## cadmium metaborate (space group Cccm, orthorhombic), +1.6% strain applied along the [100] axis
HSE06+BSE results
refractive index n at 589 nm with electron-hole interaction: 1.880

## gold
revTPSS results
DOS near EF (about ±0.2 eV): 0.285 states/eV per atom
Fermi-surface average of vF: 13.46 10⁵ m/s
intraband plasma frequency ωp (isotropic average): 8.857 eV
(ρλ)_avg over directions: 8.559 10⁻¹⁶ Ω m²
observed: plasma energy = 9.01 eV (unscreened Drude value)

## HfSnSe₂Te₂ (space group Pm, monoclinic)
rVV10 results
DOS near EF (about ±0.2 eV): 0.306 states/eV per atom
shear modulus (VRH average): 11.03 GPa
isotropic Young's modulus in the Voigt–Reuss–Hill (VRH) scheme: 29.09 GPa
ν (Hill average): 0.318

## Ga₅Sb₂As₃ (space group Cm, monoclinic)
r²SCAN results
calculated bandgap energy: 0.43 eV
observed: GaAs0.6Sb0.4 (alloy, F-43m): band gap = 0.95 eV (298 K, E0 transition; flash-evaporated films and bulk samples, optical measurement)

## PdSi2 (space group I4/mcm)
HSE results
formation energy: -0.14 eV/atom

## Ta₂HfC₃ (space group Immm, orthorhombic)
MACE-MPA-0 (machine-learned potential) results
atomic volume: 11.5 Å3/atom

## ScAl₃N₄ (space group P3m1, trigonal), -1% biaxial strain parallel to (0001)
GGA-PBEsol results
E_strain: 2.574 meV/atom
average of the two in-plane principal stresses (tension taken as positive): -3.569 GPa

## Ca₂LuWO₆ (space group C2/m, monoclinic), with the lattice vectors of Sr₂LuWO₆
r²SCAN results
remark: without LO-TO splitting
ω_max(Γ): 743 1/cm

## MgHfAsP (space group P2/m, monoclinic)
r²SCAN results
As–neighbour distance averaged over the 6 closest atoms: 2.698 Å
P–neighbour distance averaged over the 6 closest atoms: 2.699 Å

## SrSnCl₆ (space group Fm3̄m, cubic)
DD-RSH-CAM results
calculated bandgap energy: 5.98 eV

## scandium triiodide (space group R3̄, rhombohedral), -1.5% biaxial strain parallel to (0001)
PET-OMat-S+D3(BJ) (machine-learned potential) results
atomic volume: 36.3 Å3/atom

## V₅RuGa₂ (space group P4̄m2, tetragonal)
GGA-PBEsol results
remark: without LO-TO splitting
ω_max(Γ): 293 1/cm